At the LAK level, LuPt5As [P4/mmm] (remark: doubtful: it includes the strain energy of another functional's geometry) shows a formation energy of -0.8 eV/atom.
According to r2SCAN meta-GGA, Ta3NbO10 [Cm] has a volume of 14 Å³/atom.
According to HSE06 hybrid DFT, K2NiF4-type Ca2GeO4 [I4/mmm] (+1.5% biaxial strain in the (001) plane, other dimensions held) has a calculated band gap of 4.8 eV.
According to BEEF-vdW, diindium selenide [C2/m] (remark: doubtful: it includes the strain energy of another functional's geometry) has an energy relative to the Pnnm structure of -47.05 meV/atom.
According to HSE06+D3(BJ), C6H4S4 [P21/c] (at a pressure of 6 GPa) has a calculated smallest direct gap of 1.639 eV.
According to HSE06 hybrid DFT, TaRu [P4/mmm] (uniaxially strained by -1.5% along [001]) has a calculated band gap of 0.0 eV.
At the PET-OMAD-S (machine-learned potential) level, CoIr3Ge2 [P-6m2] (at a pressure of 2 GPa) shows a volume of 13 Å³/atom.
At the HSE06+D3(BJ) level, Sr3Bi2Se4Te2 [R-3m] (cell parameters taken from Sr3Bi2S4Te2) shows an elastic constant C33 of 96.52 GPa, an elastic constant C44 of 59.34 GPa and a Poisson's ratio (Hill average) of 0.279.
According to GGA-PBEsol, CePt2Zn3 [P6/mmm] has a lattice constant a of 5.263 Å, a lattice constant c of 4.280 Å, a density of 11.75 g/cm³ and a mean distance to the nearest neighbour of 2.694 Å.
According to HISS, SnReS4 [C2/m] (at 4 GPa) has a calculated band gap of 0.0 eV.
At the BEEF-vdW level, PtAl4Ga [P4/mmm] (cell parameters taken from PtAl4Si) shows a density of states within about 0.2 eV of the Fermi level of 0.281 states/eV per atom.
At the PBE0 level, Sr3HfTiO7 [I4mm] (+1.5% isotropic strain within the (110) plane) shows a calculated smallest direct gap of 4.277 eV.
At the r2SCAN meta-GGA level, InSc3N4 [R3m] (+2.4% isotropic strain within the (0001) plane) shows a calculated smallest direct gap of 2.120 eV.
According to r2SCAN+rVV10, LaLuV2O8 [I-4m2] (remark: doubtful) has a hole mass (harmonic mean over directions) of 1.625 m_e.
According to HSE06 hybrid DFT, ScAuSn [P63/mmc] (remark: doubtful: it includes the strain energy of another functional's geometry) has a formation energy of -0.6 eV/atom.
At the GGA-PBEsol level, BaSrO4 [C2/m] (remark: without LO-TO splitting) shows a highest zone-center phonon frequency of 929 cm-1.
According to HSE06 hybrid DFT, Ag2CdSiS3Te [Cm] (+0.8% biaxial strain in the (001) plane) has a calculated smallest direct gap of 1.729 eV, a hole mass (harmonic mean over directions) of 0.791 m_e, an energy relative to the unstrained cell of 0.499 meV/atom and a mean in-plane stress, positive in tension of 0.451 GPa.
According to PBE+U, Cs2RbVF6 [P-1] has a net magnetic moment of 0.2 μB/atom.
At the rev-vdW-DF2 level, rock salt strontium monoxide [Fm-3m] shows a shear modulus (Hill average) of 59.48 GPa, a Young's modulus (Hill average) of 146.5 GPa, a Poisson's ratio (Hill average) of 0.232, a longitudinal speed of sound in a polycrystal of 5.838 km/s, a transverse speed of sound in a polycrystal of 3.451 km/s and an elastic Debye temperature of 440.7 K. In experiments on SrO (Fm-3m), the shear modulus is 59 GPa (rocksalt), the Young's modulus is 143 GPa (cubic, polycrystal, 293 K), the Poisson's ratio is 0.21, the longitudinal speed of sound is 5.761 km/s (240 K, Hill average of single-crystal elastic constants), the transverse speed of sound is 3.423 km/s (rock salt, single crystal, 298 K, Hill average from single-crystal constants, ultrasonic pulse) and the Debye temperature is 437.8 K (rock salt, 298 K, from elastic constants, Hill average of single-crystal elastic constants, ultrasonic pulse).
At the HSE06+D3 level, InGa2TeSe2 [P3m1] (at a pressure of 1 GPa) shows a lattice constant a of 3.929 Å, a lattice constant c of 24.57 Å, a density of 5.457 g/cm³, a mean distance to the nearest neighbour of 2.557 Å, a shortest distance from Se to its first shell of neighbours of 2.506 Å and a longest distance from Se to its first shell of neighbours of 2.611 Å.
At the r2SCAN meta-GGA level, La2Zr2S7 [Fd-3m] (remark: doubtful) shows a hole mass (harmonic mean over directions) of 0.361 m_e.
According to TM, GaAl4N2P3 [I-4m2] (uniaxially strained by +0.5% along [001]) has a volume of 16 Å³/atom.
At the GGA-PBEsol level, HfRh5 [Cmmm] (+1.5% isotropic strain within the (100) plane) shows a volume of 15 Å³/atom.
At the r2SCAN meta-GGA level, TiCo4Cu [F-43m] (remark: doubtful) shows a net magnetic moment of 0.9 μB/atom.
At the TM level, Mg2RuIn [P63/mmc] shows a density of states within about 0.2 eV of the Fermi level of 0.522 states/eV per atom.
At the GGA-PBEsol level, ScWFe [Imma] shows a net magnetic moment of 0.2 μB/atom.
At the PET-OMAD-S+D3(BJ) (machine-learned potential) level, La2SiBr2 [P-3m1] shows a formation energy of -1.4 eV/atom.
According to WC, Sn2Ge2C3 [R3m] has a density of states within about 0.4 eV of the Fermi level of 0.232 states/eV per atom.
According to LDA (VWN), trilithium niobate [C2/m] has a calculated band gap of 2.3 eV.
At the MVS level, Fr2AsOF5 [I4mm] (-2.4% uniaxial strain along [110]) shows a calculated smallest direct gap of 4.666 eV.
At the PET-OMat-S+D3(BJ) (machine-learned potential) level, C14H4Te12 [P21] shows a lowest optical phonon at the zone centre (negative if imaginary) of 17.43 cm⁻¹.
At the r2SCAN+SOC level, L10 CoNi (Cmmm starting structure) shows a density of states within about 0.2 eV of the Fermi level of 0.719 states/eV per atom, a largest spin moment on one atom of 1.914 μB and a largest orbital moment on one atom, in size of 0.073 μB. Experiment gives CoNi (Fm-3m) an ordered moment of 1.8 μB (for Co, neutron diffraction).